When Co3Mn3Zr3Si2Ge [No. 44] is calculated with optB88-vdW (remark: doubtful: it includes the strain energy of another functional's geometry), the energy of mixing from ZrMnCoGe and ZrMnCoSi in the F-43m structure is -0.189 meV/atom.